{"compound": "Ta4AlC3", "space_group": "P63/mmc, No. 194", "method": "DFT-LDA", "density of states within about 0.4 eV of the Fermi level [states/eV per atom]": 0.305}
{"compound": "PtPdSi", "space_group": "Pm, No. 6", "system": "arsenic substitutional on silicon (AsSi) (site 3 of 3), 1 in 12", "method": "HSE06 hybrid DFT", "density of states within about 0.4 eV of the Fermi level [states/eV per atom]": 0.133}